{"formula": "SrCa7Ta12O38", "sg": "R3", "case": "(0001) surface plane", "xc": "r2SCAN meta-GGA", "surface energy [J/m²]": 1.0}
{"formula": "ordered Mg0.2Zn0.8Te", "sg": "P3m1", "case": "(10-10) surface plane", "xc": "band alignment in G0W0 (on r2SCAN's bands)", "ionisation energy by G0W0 [eV]": 6.34, "electron affinity by G0W0 [eV]": 3.70}